Calculated properties

Formula & Space group & Functional & Density [g/cm³] & Energy above competing phases [meV/atom] & Cohesive energy [eV/atom] & States at Fermi level [per eV per atom] \\
\hline
Ti2MoCr & R-3m & r2SCAN & 6.46 & 34 & 4.65 & 0.83 \\